| Formula | Method | E − E_start [eV] |
|---|---|---|
| Si: the Si(001) surface with 1 Cl, 1 Ge and 3 Si added, structure 952b91 | r2SCAN meta-GGA | -0.28 |